First-principles data

Calculations on monoclinic Ag3F5 (#11) with r²SCAN yield an E_form of -1.3 eV per atom.